| compound | system | theory | force pulling the SiHCl2 back (at 18.39 fs) [eV/Å] | force pulling the SiHCl2 back (at 38.19 fs) [eV/Å] | force pulling the SiHCl2 back (at 62.39 fs) [eV/Å] | force pulling the SiHCl2 back (at 95.39 fs) [eV/Å] | force pulling the SiHCl2 back (at 152.59 fs) [eV/Å] |
|---|---|---|---|---|---|---|---|
| H-passivated Si(100)-2×1 (one H on every dimer atom) after an uptake of 2.5 HCl/nm² | recoil ejection of SiHCl2 from the surface, single 4.356 eV recoil event, entire SiHCl2 fragment knocked perpendicularly away from the surface, initially held by 1 Si–Si bond with its Si atom 1.08 Å lower than the highest atom, lateral cell area 1.18 nm², 0 K | r²SCAN molecular dynamics | 1.91 | 2.03 | 1.84 | 1.68 | 0.59 |